r2SCAN+D4 gives trigonal BiGeSBr₃ [P3m1] an electron effective mass of 0.48 m_0.
r2SCAN, without spin-orbit coupling predicts that monoclinic SnZnLa₂O₆ [P2₁/c] has an electron effective mass of 0.53 m_0.